Within ωB97M-V//r2SCAN+rVV10, the reaction OH* + iPrOH → OiPr* + H2O (iPrOH = isopropanol) on amorphous SiO2 with 4.1×10¹⁴ OH/cm² (1.45 nm² of surface per supercell) (remark: r2SCAN+rVV10 missed its lab check on barriers; one patch of a glass that a learned potential made; the slab has a lower form) is found to have an activation barrier (from the adsorbed state) of 1.59 eV and a transition-state energy (relative to the separated reactants) of 0.53 eV.
the gas-phase dissociation CCl2I2⁻ → CClI2 + Cl⁻ was studied in ωB97M-V//ωB97X-D3(BJ) (remark: not checked against measurements), where its dissociation energy at 0 K equals 1.09 eV.
Within a collision-limit estimate on ωB97M(2)//PBE0-D3(BJ), the gas-phase reaction AlMe2Cl(py) → AlMe2Cl + pyridine (py: pyridine) (remark: not checked against measurements) is found to have a log10 of an upper bound on the high-pressure rate constant in s⁻¹ (200 °C) of 4.8, a log10 of an upper bound on the high-pressure rate constant in s⁻¹ (300 °C) of 7.2 and a log10 of an upper bound on the high-pressure rate constant in s⁻¹ (400 °C) of 8.8.
diffusion of subsurface H toward the Al/Ni-terminated NiAl(110) surface (hydrogen overlayer of 10.0 atoms/nm² (7 per cell), most loosely bound atom migrating from its most stable interstitial site in the top 2.15 Å to its most stable adsorption site, others left adsorbed) was studied in r2SCAN+rVV10 on rescaled rev-vdW-DF2 geometries (remark: not checked against measurements), where its overall barrier (without zero-point energy) equals 0.50 eV.
Within r2SCAN + dilute-defect thermodynamics with r2SCAN vibrations, Ru_i in Al3Ru2 (I4/mmm) (in an interstitial hole (non-split), lowest formation energy among the sites found) (remark: not checked against measurements; uses lower magnetic states in which it wasn't relaxed) is found to have a log10 of the equilibrium concentration per lattice site at 400 °C (stoichiometric crystal) of -44.7, a log10 of the equilibrium concentration per lattice site at 400 °C (0.2 at.% excess Al) of -51.7 and a log10 of the equilibrium concentration per lattice site at 400 °C (0.2 at.% excess Ru) of -37.7.
A Ga atom (neighbours O at 1.84, 1.86 and 1.97 Å; nearest metal Zn at 3.02 Å; 1.81 Å from the defect) with the most spin in its sphere at an O vacancy (charge +1; the missing O was bonded to 2 Ga and 1 Zn; nearest metals Ga at 1.8 Å, Zn at 2.0 Å, Ga at 2.7 Å, Ga at 3.2 Å and Ga at 3.7 Å) in amorphous ternary oxide containing gallium and zinc in a mole ratio of 5 to 1 was studied in HSE06 on r2SCAN geometries (remark: a learned potential made the glass; this form is never the stable one in HSE06), where its net s spin on the atom (in its PAW sphere) equals 0.137 electrons, its net p spin on the atom (in its PAW sphere) equals 0.110 electrons and its net d spin on the atom (in its PAW sphere) equals 0.005 electrons.
Within r2SCAN+rVV10, a rutile TiO2/GeO2 (100) superlattice (alternating layers 7 and 1 cation planes thick, mechanically free) (remark: not checked against measurements) is found to have an energy relative to 0.875 rutile TiO2 + 0.125 rutile GeO2 of 6.1 meV per formula unit.
SrHfO3 (perovskite, 8 f.u.) with 1 Ga-for-Hf and 1 Nb-for-Hf substitutions (lowest arrangement found, stress-free, space group P-1, pseudocubic axes a ≤ b ≤ c, single domain at 0 K and fixed strain) was studied in LDA (remark: not checked against measurements), where its permittivity between fields of ±1 MV/cm (along c) equals 33.8, its polarization induced by 1 MV/cm (along c) equals 2.90 μC/cm² and its energy density stored at 1 MV/cm (along c) equals 1.45 J/cm³.
Within rev-vdW-DF2, the reaction AlCpCl2* → AlCl2* + (Cp)* on Al-terminated γ-TiAl(110) (remark: this method puts whole depositions too far uphill) is found to have a reaction energy (each species adsorbed separately) of 0.18 eV.
Si3Ge (P-4m2) with Bi on 2.08% of the Ge sites (2.5×10²⁰ cm⁻³) (ordered alloy, periodic array of neutral dopants, at the undoped r2SCAN lattice, no spin-orbit coupling) was studied in LAK on r2SCAN geometries (remark: the same calculation in HSE06 missed its lab check; the sampled k-points may miss some valleys), where its optical effective mass (undoped host with as many electrons in jellium) equals 0.450 m_e and its unscreened plasma energy (undoped host with as many electrons in jellium) equals 0.877 eV.
An O atom (bonded to 3 Ga; 2.82 Å from the defect) at an O vacancy (charge +2; the missing O was bonded to 3 Ga; nearest metals Ga at 2.3 Å, Ga at 2.4 Å, Ga at 2.7 Å, Ga at 3.0 Å and Ga at 3.3 Å) in amorphous Ga2O3 was studied in HSE06 on r2SCAN geometries (remark: such values missed their lab check; a learned potential made the glass), where its quadrupole coupling C_Q of ¹⁷O equals 5.61 MHz.
Within r2SCAN+rVV10, germanium-doped Hf0.5Zr0.5O2 in the polar Pca2_1 phase, Ge on 6.25% of cation sites (ε_biax = -2%, (111) film, one Hf15Zr15Ge2O64 SQS, monodomain, axes: 1 long, 3 along P (P = 0 in fluorite)) (remark: not checked against measurements) is found to have an elastic constant C44 of 85 GPa, an elastic constant C55 of 71 GPa and an elastic constant C66 of 119 GPa.
the reaction Al(C2H5)F2* → AlF2* + C2H5* on Al-terminated Al3Ta(110) was studied in optB88-vdW//rev-vdW-DF2 (remark: this method puts whole depositions too far uphill), where its reaction energy (each species adsorbed separately) equals 0.82 eV.
Within PBE0-D3(BJ)//ωB97X-D3(BJ) (ωB97X-V for some structures), the gas-phase silylation NiCl2 + Si2H6 → Ni(SiH3)Cl + SiH3Cl (remark: not checked against measurements; the saddle lies below the separated products) is found to have an activation enthalpy at 298 K (from separated reactants, triplet path) of 35.4 kJ/mol.
Within r2SCAN+rVV10, an isolated He atom on suspended monolayer h-BN with one B monovacancy (physisorbed) is found to have a net spin moment of 1 μB, a size of the largest atomic moment that opposes the main one (in its PAW sphere) of 0.55 μB and a size of the largest atomic moment (in its PAW sphere) of 0.61 μB.
tetragonal (P42/nmc) HfO2 with Sn on 12.5% of the cation sites (stress-free, one quasi-random Hf28Sn4O64 cell) was studied in r2SCAN+rVV10 (remark: not checked against measurements; the tetragonal cell is distorted, and is tetragonal only on average), where its shortest edge of the pseudocubic cell equals 5.057 Å, its middle edge of the pseudocubic cell equals 5.063 Å and its longest edge of the pseudocubic cell equals 5.226 Å.